Computed values

formula	space group	case	functional	remark	EA [eV]
(010) LuSeO3Cl surface	Pnma, orthorhombic	10.2 Å thick film	DFT-r2SCAN	-	2.93
CdSbO2Cl	P21/m	(010) surface, 6.0 Å film	DFT (LDA)	-	3.56
(100) Rb5Cl4I surface	C2/m, monoclinic	6.8 Å thick film	DFT-HSE06	-	1.57
Pt2HfS3Se3	-	2D sheet	DFT-HSE06	doubtful	4.67